1. monoclinic zirconium dioxide, nearest-neighbor C_O–Ti_Zr pair, charge +1, spin 1/2, on the O site with 3 Zr at a mean 2.09 Å, about C1 symmetry, nucleus: Zr with 7 O at 2.03 to 2.38 Å, 3.16 Å from the atom with the most spin: HSE06 (remark: this charge is never the stable one) net spin on the atom (in its Voronoi cell) 0.018 electrons, net s spin on the atom (in its PAW sphere) 0.002 electrons, net p spin on the atom (in its PAW sphere) 0.001 electrons, net d spin on the atom (in its PAW sphere) 0.012 electrons
2. uncovered (110) surface of TiO2 with the rutile structure, ordered monolayer of the carboxylic acid C7H6O2 (R-COOH → RCOO* + H*, R = phenyl, H* on a surface anion), packing density 3.49 molecules/nm², 2 per supercell: rev-vdW-DF2 (remark: this kind of calculation missed its lab check; sensitive to the slab's thickness; such tilts were far too large) mean tilt of the tails from the surface normal 27 degrees
3. a free-standing (0001) film of 2 cation layers cut from wurtzite (P63mc) AlN, 2×2 cell, with 3 × (F⁻ added on the positive face and H⁺ added on the negative face) per 33 Å² cell: one-shot HSE06 on r²SCAN+rVV10 orbitals and geometries (remark: this method missed its lab check; sensitive to the arrangement of H; the k-mesh can miss a band edge) ionisation energy (from the bulk band edge, polarization's positive face) 8.11 eV
4. the reaction Mo(acac)3* → Mo(acac)2* + acac* on Mo(110) precovered with 4.6 CH3 per nm², 1.75 nm² cell, acac: acetylacetonate: RPBE//rev-vdW-DF2 (remark: any barrier to entering the layer is left out) energy of the transition state relative to the gas-phase reactant 3.60 eV
5. 4H-SiC(11-20) with 14.9 F per nm² adsorbed onto the initially bare surface, surface unit cell of 1.07 nm²: r²SCAN+rVV10 (remark: a rebuilt layer, which a real surface needn't reach) mean Bader charge (added F bonded to 1 Si) -0.86 e, mean F-Si bond length (added F bonded to 1 Si) 1.581 Å
6. 0.5 ML O(3-fold hollow)/W(110)-(2×1), surface O atom (bonded to 3 W, and to Al of the adsorbate; 0.2 Å above the adsorbate-free surface's top heavy atom; one of 2 alike) beside the adsorbed product of the step AlMe3 → AlMe2* + Me*, adsorbate coverage of 0.88 per nm²: r²SCAN+rVV10 (remark: the product may have lower forms) shortest bond length O-W 2.08 Å, longest bond length O-W 2.24 Å, bond length O-Al (to the adsorbate) 1.89 Å
7. monoclinic HfO2 (space group P2_1/c), technetium-on-hafnium substitution, charge state -2, total spin 1/2, approximate point group C1: r²SCAN on HSE06 geometries net spin on all the Hf atoms -0.02 electrons, net spin on all the O atoms 0.13 electrons, net spin on all the Tc atoms 0.89 electrons
8. (100) surface of HfF4, ligand transfer F* + AlCl(CH3)2 → Cl* + AlF(CH3)2, which hands Cl to a top Hf atom (originally bonded to 6 F; already with 1 Cl in place of as many F), surface unit cell of 1.52 nm²: r²SCAN+rVV10 length of the new Cl-Hf bond in the product 2.63 Å
9. clean NiSi(010) (Pnma setting, b the shortest axis), I atom (bonded to Si) of intact adsorbed SiI4, adsorbate coverage of 0.89 per nm²: PBEsol ΔSCF on r²SCAN+rVV10 geometries (remark: not checked against measurements; the thin slab distorts; the surface is metastable, as it has a lower form; partly dissociated, with a bond stretched by over 18%; at best metastable, as a reacted form is lower; a charge-transfer final state, so the main line may lie higher) core-level I 3d5/2 binding-energy shift (relative to I bonded to Si in gaseous SiI4, after adding the adsorbate-free surface's work function) -2.08 eV
10. H-saturated Si(100)-2×1 (two H per dimer, one on each Si), band of the bend of SiH bonded to three Si (6 modes per cell) at the reacting site before the step Si-H* + CoCp2 → Si-C5H5* + CoH(C5H5), 1.2 nm² supercell: PBEsol (remark: not checked against measurements) infrared intensity (per cell, field normal to the surface) 0.4 km/mol
11. oxidative attack of H2O2 on the In–P bond of the In(OH)2(H2O)–PH2 cluster model of InP in water, 1 further explicit water, etchant at 1 mol/L, multistep oxidation: LC-ωPBE-D3(BJ)/SMD//B3LYP-D4 (remark: this method missed its lab check; the change with temperature is unreliable; the metal has fewer neighbors than in many solids, so may react far more easily than its film; the metal may hold too few waters; ωB97M-V's barriers on metals are below measured ones) log10 of the Eyring rate per bond in s⁻¹ (80 °C, 1 mol/L of etchant) -9.2
12. the reaction 5 Ti(N(CH3)2)2Cl2(g) + 11 Si2Cl6(g) → Ti5Si3(s) + 19 SiCl4(g) + 10 CH3NCH2(g) + 5 H2(g): rev-vdW-DF2 (remark: this method missed its lab check, putting depositions too far uphill) electronic reaction energy 16.30 eV, reaction free energy with each gas at 1 bar (200 °C) 3.70 eV, reaction free energy with each gas at 1 bar (300 °C) 1.54 eV, reaction free energy with each gas at 1 bar (400 °C) -0.61 eV
13. cubic boron nitride, nearest-neighbor C_B–S_N pair, charge +1, spin 1/2, about C3v symmetry, nucleus: B with 4 N at 1.55 to 1.61 Å, 2.6 Å from the atom with the most spin, mean of 6 alike: DD-PBE0 on HSE06 geometries isotropic ¹¹B hyperfine coupling a 3.13 MHz, axial ¹¹B hyperfine coupling b (A∥ = a + 2b) 1.05 MHz, quadrupole coupling eQVzz/h of ¹¹B 0.61 MHz, net spin on the atom (in its Voronoi cell) 0.009 electrons
14. interstitial H near the SiO2/Si(111) interface, 3.4 Å into a-SiO2 from interface 1, 1 O neighbours at q = +1, 1 Si neighbours at q = -1, E_F = E_VBM(Si), vs. H2 molecules: HISS (remark: one site in one model; its rebonding leaves an atom further out short of a bond; the H stays a proton, with its electrons on the stack's own atoms; not checked against measurements) formation energy (charge 0) 2.07 eV
15. cubic Y2O3 (space group Ia-3), Ca on Y's site next to F on O's site, charge +1, spin 1/2, on the Y site with 6 O at a mean 2.28 Å, about C1 symmetry, nucleus: Ca with 5 O at 2.28 to 2.48 Å and 1 F at 2.43 Å, part of the defect, 2.48 Å from the atom with the most spin: HSE06 (remark: the isotropic part lacks core polarization) principal ⁴³Ca hyperfine value (smallest in size) 0.04 MHz, principal ⁴³Ca hyperfine value (middle in size) 1.56 MHz, principal ⁴³Ca hyperfine value (largest in size) 1.66 MHz
16. amorphous InGaO_x (In/Ga = 3/1), O atom (bonded to 1 In and 2 Ga at 1.85 to 2.14 Å), quenched, defect-free, sample ID 7: r2SCAN (remark: such values missed their lab check; a learned potential made the glass) quadrupole coupling C_Q of ¹⁷O 5.22 MHz, field-gradient asymmetry η 0.49
17. saddle point for the gas-phase Sn(CH3O)2Cl2 + CH3OH → Sn(CH3O)3Cl + HCl protonolysis reaction, singlet pathway: ωB97X-D3(BJ) Sn-Cl distance (breaking bond) 2.98 Å, Sn-Cl Mayer bond order (breaking bond) 0.32, H-O distance (breaking bond) 1.36 Å, H-O Mayer bond order (breaking bond) 0.24, Sn-O distance (forming bond) 1.99 Å, Sn-O Mayer bond order (forming bond) 0.71
18. Rh(111) surface carrying 24.1 adsorbed hydrogen atoms per nm², with no termination before adsorption, removal of one surface atom as RhH(g), surface unit cell of 0.75 nm²: rev-vdW-DF2//r²SCAN+rVV10 (remark: not checked against measurements; a rebuilt layer, which a real surface needn't reach; an upper bound; r2SCAN+rVV10's magnetism here may be an artefact) removal energy (at the easiest site found, with any ligands taken from the surface) 5.32 eV
19. free-standing Hf0.5Zr0.5O2 slab (parent phase: monoclinic P21/c, orientation: (-111), cation layers: 6), Hf and Zr in alternate planes, bare, doped with 1 Y for Hf and 1 interstitial H per 44 Å² cell, dopants in the outermost cation layer: LDA on r²SCAN+rVV10 geometries (remark: the same calculation in r2SCAN+rVV10 missed its lab check) segregation energy from the film's middle (negative if favorable) -1.550 eV per Y
20. diffusion of hydrogen in bulk ruthenium: RPBE+D4 (remark: the same calculation in r2SCAN missed its lab check) migration barrier of the interstitial H 0.53 eV
21. α-aluminum oxide, Ru_i defect, charge -1, spin 1/2, about C1 symmetry, nucleus: O with 3 Al at 1.86 to 2.01 Å and 1 Ru at 2.01 Å, 2.01 Å from the atom with the most spin: DD-PBE0 on HSE06 geometries (remark: this charge is never the stable one) isotropic ¹⁷O hyperfine coupling a -3.12 MHz, axial ¹⁷O hyperfine coupling b (A∥ = a + 2b) -5.89 MHz, net spin on the atom (in its Voronoi cell) 0.026 electrons
22. amorphous InGaO_x (In/Ga = 1/5), O atom (neighbours Ga at 1.84 Å (which has 4 O), Ga at 1.96 Å (5 O), In at 2.12 Å (5 O)), quenched, defect-free, sample ID 7: r²SCAN ΔSCF (remark: not checked against measurements; a learned potential made the glass) core-level O 1s binding-energy shift (relative to its element's mean in the defect-free film) -0.24 eV
23. amorphous In-Ga-Zn oxide (In:Ga:Zn = 1:3:6), Zn atom (bonded to 4 O; 3.08 Å from the defect) at interstitial H (charge -1; as a hydroxyl; nearest metals Zn at 2.3 Å, Zn at 2.4 Å, Ga at 2.6 Å, Zn at 2.6 Å and In at 3.0 Å): r2SCAN (remark: such values missed their lab check; a learned potential made the glass; metals trap two of the electrons, and in HSE06 such forms are almost never as stable as charge +1; includes a lasting rearrangement of the glass) quadrupole coupling C_Q of ⁶⁷Zn 16.5 MHz, field-gradient asymmetry η 0.88
24. reaction of Ta(CH3O)(CH3)2Cl2 with CH3OH to form Ta(CH3O)2(CH3)Cl2 and CH4 in the gas phase: r²SCAN-D4//ωB97X-D3(BJ) (remark: the same calculation in ωB97M-V missed its lab check on activation energies) activation enthalpy at 298 K (from separated reactants, singlet path) 3.0 kJ/mol